InGaZnO4 in the amorphous state, Zn atom (bonded to 4 O; 3.75 Å from the defect) at an O vacancy holding one H (charge +1; as H on metal; the missing O was bonded to 1 In, 1 Ga and 1 Zn; nearest metals In at 1.9 Å, Ga at 2.3 Å, Zn at 2.4 Å, In at 2.8 Å and In at 3.4 Å) by LAK on r2SCAN geometries (remark: such values missed their lab check; a learned potential made the glass) => C_Q(⁶⁷Zn) 18.8 MHz